tetragonal cesium silver iodide (CsAgI2) [P4/nmm] was studied in r2SCAN+rVV10, where its net magnetization equals 0.00 μB per atom.
Within r2SCAN, Hf4Ti2TlPbB10 [P3m1] is found to have a mass per unit volume of 10.42 g cm⁻³, an E_hull (compound itself excluded from the hull) of 55 meV/atom, an E_coh of 6.52 eV atom⁻¹ and a density of states at the Fermi level of 0.18 per eV per atom.